Computed values

Mg4CdTe5 (space group P3m1, no. 156), (11-20) surface plane, Mg4CdTe5-terminated, with Mg4CdTe5 beneath, from the bulk band edges by HSE06 -> electron affinity 3.49 eV